First-principles data

At the r2SCAN on HSE06 geometries level, the As$_\text{Si}$–Ga$_\text{Si}$ center in α-quartz SiO$_{2}$ (charge +1, spin 1/2, about C1 symmetry, nucleus: Si with 4 O at 1.60 to 1.63 Å, 3.85 Å from the atom with the most spin) (remark: HSE06, which gave the structure, may spread the hole too far; the isotropic part lacks core polarization) shows an isotropic part of the ²⁹Si hyperfine tensor of 4.70 MHz and a ²⁹Si anisotropic HFCC A$_{aniso}$ (A∥ = A$_{iso}$ + 2A_aniso) of -0.40 MHz.
According to r2SCAN+rVV10, the band of the symmetric N-H stretch of hydrogen-bonded NH2 bonded to Si (mixed with the N-H stretch of weakly hydrogen-bonded NH bonded to two Si; one mode per cell) at the reacting site after the step N-H* + N-Hf(NH2)3* → (N)2Hf(NH2)2* + NH3 (earlier: HfCl4 binds at N-H and loses Cl as HCl, then NH3 replaces the grafted group's Cl with NH2, releasing HCl (three times)) on (0001) surface of β-Si$_{3}$N$_{4}$ bearing 6.0 NH$_{2}$ and 6.0 NH per square nanometer (cell area 1.5 nm²) (remark: such values missed their lab check in r2SCAN+rVV10; the product may have lower forms; rough for a hydrogen-bonded group) has a band position with Morse anharmonic correction of 3254 cm⁻¹.